Calculations on CCo₂ (Pnnm, orthorhombic) with r2SCAN + SOC yield a magnetocrystalline anisotropy coefficient of 1.13 MJ/m³ and a magnetic anisotropy ΔE of 0.095 meV per magnetic atom.

With r2SCAN + SOC, we obtain for GdO₈RbW₂ (C2/c, monoclinic) a magnetocrystalline anisotropy coefficient of 0.0057 MJ/m³ and a magnetic anisotropy ΔE of 0.0058 meV per magnetic atom.

With r2SCAN + SOC, we obtain for Co₈Sc₃Zn (R3m, rhombohedral) a magnetocrystalline anisotropy coefficient of 0.37 MJ/m³ and a μ₀H_K of 1.2 T.

With r2SCAN + SOC, we obtain for IrNi₅ (C2/m, monoclinic) a magnetocrystalline anisotropy coefficient of 0.036 MJ/m³ and a magnetic anisotropy ΔE of 0.0025 meV per magnetic atom.

With r2SCAN + SOC, we obtain for CrFeNi₂ (I4̄m2, tetragonal) a magnetocrystalline anisotropy coefficient of -0.67 MJ/m³ and a magnetic anisotropy ΔE of -0.096 meV per magnetic atom.

With r2SCAN + SOC, we obtain for Co₈Hf₂TaZr (R3m, rhombohedral) a magnetocrystalline anisotropy coefficient of 0.060 MJ/m³ and a magnetic anisotropy ΔE of 0.0076 meV per magnetic atom.

With r2SCAN + SOC, we obtain for CoPd₃ (I4/mmm, tetragonal) a magnetocrystalline anisotropy coefficient of 1.22 MJ/m³, a magnetic anisotropy ΔE of 0.44 meV per magnetic atom, a μ₀H_K of 4.7 T, a κ (magnetic hardness) of 1.91 and a theoretical maximum energy product of 84 kJ/m³. In the lab, Co0.25Pd0.75 (alloy, Fm-3m) shows a magnetic anisotropy constant of 0.07 MJ/m³ (perpendicular film anisotropy Ku = MsHk/2, 50 nm sputtered film on MgO seed, nominal composition, approximate).

Calculations on CoGa₃Rh₄ (Pmmm, orthorhombic) with r2SCAN + SOC yield a magnetocrystalline anisotropy coefficient of 0.17 MJ/m³ and a magnetic anisotropy ΔE of 0.11 meV per magnetic atom.

With r2SCAN + SOC, we obtain for AsMnO₆Pa (P3̄1c, trigonal) a magnetocrystalline anisotropy coefficient of -0.16 MJ/m³ and a magnetic anisotropy ΔE of -0.11 meV per magnetic atom.

Calculations on Au₂FePd₈ (C2/m, monoclinic) with r2SCAN + SOC yield a magnetocrystalline anisotropy coefficient of 0.022 MJ/m³ and a magnetic anisotropy ΔE of 0.023 meV per magnetic atom.

Calculations on Fe4Ni15Ge (P4/mmm) with r2SCAN + SOC yield a magnetocrystalline anisotropy coefficient of -0.052 MJ/m³ and a magnetic anisotropy ΔE of -0.0039 meV per magnetic atom.

With r2SCAN + SOC, we obtain for Fe₅V₃ (Cmmm, orthorhombic) a magnetocrystalline anisotropy coefficient of 0.0034 MJ/m³ and a magnetic anisotropy ΔE of 0.0003 meV per magnetic atom.